Simulation summary

Cu (Fm-3m), adsorbed atomic N on the (111) surface, unreconstructed, with the A step (close-packed, with a square microfacet), on the vicinal (557) surface with terraces 12.4 Å wide, one N per 7.6 Å of step, with N at the step, bonded to 2 Cu of the step's edge and 2 Cu of the step's foot; DFT (PBEsol) (remark: converged only to about 0.04 eV); work function change relative to the clean surface 0.08 eV
Ru (P63/mmc), solute Au on the (0001) surface, unreconstructed, with the B step (close-packed, with a triangular microfacet), on the vicinal (01-19) surface with terraces 10.5 Å wide on average, between A and B steps in turn, one Au per 8.1 Å of step, with Au in place of a top-layer Ru atom in the terrace's middle; DFT (PBEsol) (remark: converged only to about 0.04 eV); work function change relative to the clean surface 0.02 eV
Pt (Fm-3m), adsorbed atomic H on the (111) surface, unreconstructed, with the B step (close-packed, with a triangular microfacet), on the vicinal (332) surface with terraces 12.8 Å wide, one H per 8.3 Å of step, with H in the terrace's middle, in an hcp hollow, bonded to 3 Pt of the terrace; DFT (PBEsol) (remark: converged only to about 0.04 eV); work function change relative to the clean surface -0.02 eV